Computed values

| crystal | case | theory | remark | energy of the passivating reaction with atom exchange against H2 and F2 molecules (negative when exothermic), Fermi level mid-gap in amorphous InGaZnO4 [eV] | passivation energy E_pass (HF reactant, negative = exothermic) at midgap Fermi level of amorphous InGaZnO4 [eV] |
|---|---|---|---|---|---|
| single oxygen vacancy co-decorated with H and F near the amorphous SiO2/amorphous InGaZnO4 heterointerface | 3.3 Å into the amorphous InGaZnO4 from interface 1 | DFT-r2SCAN | one site in one model; includes a wider rearrangement of the stack; a lower structure may be missing; not checked against measurements | -4.51 | -1.70 |